First-principles data

r2SCAN predicts that chalcopyrite BeGeP2(213) (remark: may be polar) has a surface formation energy of 1.29 J/m2.